DFT-r2SCAN run on amorphous InGaZnO4, Zn atom (bonded to 4 O; 3.91 Å from the defect) at an O vacancy holding one H (charge +1; as H on metal; the missing O was bonded to 1 In, 1 Ga and 1 Zn; nearest metals In at 1.9 Å, Ga at 2.3 Å, Zn at 2.4 Å, In at 2.8 Å and In at 3.4 Å) (remark: not checked against measurements; a learned potential made the glass; without the cell's charged background, about 0.2 eV higher per unit of positive charge; with the core hole its sign may differ) finished: initial-state zinc 1s core-electron binding energy minus its mean value in the film without defects = 0.03 eV, Zn 1s binding energy shift without final-state effects, relative to the same atom in the absence of the defect = 0.01 eV
DFT-r2SCAN run on amorphous 1:1:2 indium-gallium-zinc oxide, Zn atom (bonded to 4 O; 3.86 Å from the defect) at an O vacancy holding two H (charge +2; as one H on metal and a hydroxyl; the missing O was bonded to 1 In and 3 Zn; nearest metals Zn at 2.0 Å, Zn at 2.0 Å, In at 2.1 Å, Zn at 2.4 Å and Zn at 3.6 Å) (remark: not checked against measurements; a learned potential made the glass; without the cell's charged background, about 0.2 eV higher per unit of positive charge; with the core hole its sign may differ) finished: initial-state zinc 1s core-electron binding energy minus its mean value in the film without defects = 0.63 eV, Zn 1s binding energy shift without final-state effects, relative to the same atom in the absence of the defect = 0.30 eV
DFT-r2SCAN run on amorphous 2:1:2 indium-gallium-zinc oxide, Zn atom (bonded to 4 O; to 5 O without the defect; 3.85 Å from the defect) at an O vacancy holding one H (charge -1; as H on metal; the missing O was bonded to 2 In and 2 Zn; nearest metals In at 2.2 Å, In at 2.2 Å, Zn at 2.5 Å, Zn at 2.9 Å and Zn at 3.0 Å) (remark: not checked against measurements; a learned potential made the glass; it may ionize in a larger cell; metals trap two of the electrons, and in HSE06 such forms are almost never as stable as charge +1; includes a lasting rearrangement of the glass; without the cell's charged background, about 0.2 eV higher per unit of positive charge; with the core hole its sign may differ) finished: initial-state zinc 1s core-electron binding energy minus its mean value in the film without defects = 0.48 eV, Zn 1s binding energy shift without final-state effects, relative to the same atom in the absence of the defect = 0.23 eV
DFT-r2SCAN run on a-InZnO (In:Zn = 1:5), Zn atom (bonded to 4 O; 3.06 Å from the defect) at an O vacancy holding two H (charge +2; as one H on metal and a hydroxyl; the missing O was bonded to 1 In and 3 Zn; nearest metals Zn at 1.9 Å, Zn at 2.2 Å, In at 2.3 Å, Zn at 2.8 Å and Zn at 3.1 Å) (remark: not checked against measurements; a learned potential made the glass; without the cell's charged background, about 0.2 eV higher per unit of positive charge; with the core hole its sign may differ) finished: initial-state zinc 1s core-electron binding energy minus its mean value in the film without defects = 0.25 eV, Zn 1s binding energy shift without final-state effects, relative to the same atom in the absence of the defect = 0.10 eV